Computed values

At the r²SCAN level, AlGaN2 in P3m1, trigonal (remark: doubtful: it includes the strain energy of another functional's geometry) shows an energy of mixing from AlN and GaN in the P63mc structure of 9.185 meV/atom.